[TPSS] cassiterite (tin dioxide), (110) surface plane, 6.8 Å thick film: ionisation energy = 7.78 eV; vs lab value: SnO2 (P42/mnm): ionisation energy 8.6 eV
[DFT (LDA)] Cd2SeTe (P3m1), (11-20) surface plane, 6.7 Å thick film: ionisation energy = 5.72 eV